r²SCAN run on Ag₂AuLa₆ [#164] finished: calculated band gap in the presence of spin-orbit coupling = 0.00 eV